DFT results

crystal & space group & system & method & result \\
\hline
rhombohedral CrTiMn₂Te₆ & R3, no. 146 & bismuth dopant on a manganese site (BiMn) (next to 6 Te and 1 Ti), site fraction 1/8 & LDA & density of states within about 0.4 eV of the Fermi level 0.760 states/eV per atom; spin polarisation near the Fermi level 2.36 %; net spin moment of the cell 6.43 μB; largest spin moment on one atom 3.167 μB \\
orthorhombic Al₂GaRu₃ & Cmmm, no. 65 & neutral antisite gallium on the aluminum sublattice (GaAl), 24-atom supercell & vdW-DF-C09 & density of states within about 0.4 eV of the Fermi level 0.766 states/eV per atom \\